Calculated properties

Calculations on LiAg2BiNiO5 (space group No. 63) with r2SCAN+U yield a largest atomic moment of 1.69 μB, a magnetisation of 0.00 T and a lead of parallel spins over the best other order of -2 meV per magnetic atom.
Calculations on Rb8Mn4F19 (space group No. 221) (transition: Curie) with r2SCAN+U fit to orders, Monte Carlo yield a Curie temperature by the fit to orders of 97 K.